DFT results

| Compound | Case | Method | Remark | net spin magnetization summed over all Se sites [electrons] | net spin magnetization summed over all Si sites [electrons] |
|---|---|---|---|---|---|
| Si | complex formed by Se on a lattice site and Se on a lattice site, q = +1, S = 1/2, approximately D$_{3d}$ symmetry | PBEsol on HSE06 geometries | probably depends on the cell's size; sensitive to the k-mesh | 0.04 | 0.96 |